Calculated properties

- bare monoclinic HfO2(-111), surface Hf atom (bonded to 6 O, and to O and C of the adsorbate; 0.9 Å below the adsorbate-free surface's top heavy atom) beside intact adsorbed CO2, coverage 0.76 per nm²: r2SCAN on r2SCAN+rVV10 geometries Bader atomic charge q(Hf) in the electronic ground state 2.65 e, Bader charge of Hf with the core hole (hole charge included) 2.78 e
- amorphous SiO2 with 4.1 OH per nm², reaction O-H* + MoF6 → O-MoF5* + HF at a full inhibitor layer of acetic acid (bound by AcOH + OH* → C2H3O2* + H2O; 3.4 per nm²), 1.45 nm² cell: r2SCAN+rVV10 (remark: not checked against measurements; one patch of a glass that a learned potential made; the slab has a lower form) TS energy relative to separated reactants 1.51 eV, Ea from the adsorbed state 2.04 eV, energy change of reaction from isolated reactants to adsorbed products 1.01 eV, E(separated products) − E(separated reactants) 0.88 eV
- sandwich of non-crystalline Al2O3 between TaN(001) slabs (oxygen content raised by 4.8 atoms per nm²), O atom (bonded to 4 Al at 1.87 to 2.01 Å; 3.8 Å into the amorphous Al2O3 from the electrode's outer plane) in a stack: LAK ΔSCF on r2SCAN geometries (remark: atoms' shifts narrowly missed their lab check; one small model of the interface; the stack has a lower, rebuilt form; the shift's zero is unsure by a few tenths of an eV) ΔBE(O 1s) vs. the mean in amorphous Al2O3 at 3–5.5 Å from the metal 1.45 eV
- oxidation of the Ga–P bond in Ga(OH)2(H2O)-PH2 (a cluster model of GaP) by aqueous H2O2 in the presence of H3O⁺, microsolvated by 3 additional waters, 1 M etchant with its components preassociated, oxidation via a stepwise route: ωB97M-V/SMD//B3LYP-D4 (remark: this method missed its lab check; includes the metal's uptake of water; the metal may hold too few waters) ΔG_TS4 relative to the sum of the isolated reactants (transfer of 2 H, T = 25 °C) -335.6 kJ/mol, Gibbs energy of the fourth intermediate relative to the separated reactants (with the bond whole and a new group other than water on the metal after the oxidant has split, 25 °C) -347.5 kJ/mol, relative free energy ΔG of the Ga–P bond-breaking transition state TS5 at 25 °C (separated reactants taken as zero) -346.7 kJ/mol, Gibbs free energy of the product complex relative to the separated reactants at 25 °C -377.0 kJ/mol
- inward diffusion of H at the Si-terminated C54-TiSi2(111) surface, axes a < b < c, 1.5 H atoms/nm², from its most stable site up to 2.15 Å deep to that 2.15 to 4.3 Å deep, no tunneling: BEEF-vdW + harmonic transition-state theory on rescaled rev-vdW-DF2 geometries and vibrations (remark: not checked against measurements; the clean surface is partly reconstructed) log10 of the rate coefficient in 1/s at 200 °C 8.3, log10 of the rate coefficient in 1/s at 300 °C 9.2, log10 of the rate coefficient in 1/s at 400 °C 9.8
- gas-phase ion-pair production with cation rearrangement (e⁻ + ZnH(NiPr2) → ZnH⁻ + NiPr2⁺ + e⁻): B2GP-PLYP-D3(BJ)//ωB97X-D3(BJ) (remark: not checked against measurements) 0 K thermochemical threshold energy 7.49 eV
- bare Ru(0001) slab, Xe atom (bonded to Ru of the surface) of reacted XeF2 (split into Xe (on Ru) and 2 × F (on Ru)), at a coverage of 0.99/nm²: PBEsol ΔSCF on r2SCAN+rVV10 geometries (remark: not checked against measurements; other products may be lower) ΔBE(Xe 3d5/2) vs. Xe bonded to 2 F in gas-phase XeF2, after adding the work function Φ of the adsorbate-free surface -4.32 eV
- hydroxylated (0001) slab of wurtzite ZnO (bridging OH: 5.6 nm⁻²), Cl atom (in AlCl2; bonded to Al, and to Zn of the surface) of the adsorbed product of the step O-H* + AlCl3 → O-AlCl2* + HCl, at a coverage of 0.92/nm²: r2SCAN ΔSCF on r2SCAN+rVV10 geometries (remark: its lab check passed, but had no case like this; the slab has an unscreened polarization field; the slab's own field lowers the top's lines by roughly 0.2 eV against the substrate's; the product may have lower forms) Cl 2p3/2 core-level binding energy (CLBE, from the surface's pre-adsorption vacuum level, aligned to one measured peak) 202.69 eV
- Se on Sn's site in free-standing monolayer 1T-SnSe2: r2SCAN+rVV10 (remark: an unsure charge correction; such values missed their lab check) (2+/0) level relative to the valence band maximum -0.37 eV, (2+/0) level's depth below the conduction band minimum 1.48 eV, absolute (+2/0) transition level (vacuum level = 0) -6.71 eV
- wurtzite CdS (space group P63mc), Sn on Cd's site: DD-RSH-CAM shortest Sn–S separation, defect charge +1 2.54 Å, displacement of Sn from the lattice site in charge state +1 0.01 Å
- titanium-doped Hf0.5Zr0.5O2, orthorhombic, space group Pbcn (No. 60), 6.25% cation-site doping, in-plane lattice fixed to the polar phase's (001) plane at -1% biaxial strain, most stable orientation of this phase, one Hf15Zr15Ti2O64 special quasirandom structure: GGA-PBEsol (remark: not checked against measurements) shortest lattice parameter of the pseudocubic cell 4.964 Å, intermediate axis length of the pseudocubic unit cell 5.181 Å, largest pseudocubic lattice parameter 5.638 Å
- the reactant complex of the gas-phase reaction MoO2Br2 + HOSiH2OSiH2OH → MoO2(OSiH2OSiH2OH)Br + HBr, singlet; second reactant: a molecular model of a pair of neighbouring silanols; surface modeled: silica: ωB97M-V//ωB97X-D3(BJ) (remark: not checked against measurements) H − H(separated reactants) at 298 K -73.1 kJ/mol
- amorphous mixed oxide of indium, gallium and zinc in the atomic proportions 1:4:1, O atom (bonded to 1 In, 1 Ga and 1 Zn; 3.68 Å from the defect) at interstitial H (charge -1; as a hydroxyl; nearest metals Ga at 2.6 Å, In at 2.7 Å, In at 2.8 Å, In at 2.9 Å and Zn at 2.9 Å): LAK on r2SCAN geometries (remark: such values missed their lab check; a learned potential made the glass; metals trap two of the electrons, and in HSE06 such forms are almost never as stable as charge +1; includes a lasting rearrangement of the glass) ¹⁷O NMR quadrupolar coupling parameter C_Q 5.01 MHz
- N_O in a-InGaZnO4 (cooling rate 3 K/ps), site mean, EF set to the CBM, μ values = ½E(N2) and ½E(O2): r²SCAN (remark: a learned potential made the glass; not checked against measurements, and a related check on crystals missed; a single hole may be bound too weakly) E^f (q = 0) 4.59 eV
- O-vacancy defect near the interface of an amorphous Al2O3 film on amorphous InGaZn4O7, a-InGaZn4O7 side, 0.2 Å from interface 2, local coordination 1 Al + 1 In + 1 Zn: HISS (remark: one site in one model; a lower structure may be missing; the same calculation in HSE06 missed its lab check) defect effective U parameter centered on charge state +1 -0.96 eV
- gaseous (SiMeCl2)2⁻, doublet, anion of: 1,1,2,2-tetrachloro-1,2-dimethyldisilane: ωB97X-D3(BJ) length of the C–H bond 1.101 Å, length of the Si–C bond 1.877 Å, shortest Si–Cl bond length 2.120 Å, longest Si–Cl bond distance 2.195 Å, distance between the Si atoms 2.349 Å